Calculated properties

We ran SevenNet-l3i5 (machine-learned potential) on Pd$_{2}$Ni$_{2}$GeSi in P$\bar{6}$, no. 174 and found that its K$_{0}$ is 174 GPa. When In$_{3}$P$_{2}$Sb in C222, no. 21 is calculated with PET-MAD-S 1.6 (machine-learned potential), the K$_{0}$ is 56 GPa.